low-density amorphous InGaZnO4 (4.75 g/cm³), O atom (bonded to 2 In and 1 Ga; 3.62 Å from the defect) at interstitial H (charge +1; as a hydroxyl; nearest metals Zn at 2.6 Å, In at 2.6 Å, In at 2.7 Å, Ga at 3.3 Å and Ga at 3.6 Å); HSE06 on r2SCAN geometries (remark: such values missed their lab check; a learned potential made the glass; includes a lasting rearrangement of the glass); quadrupole coupling C_Q of ¹⁷O: 5.31 MHz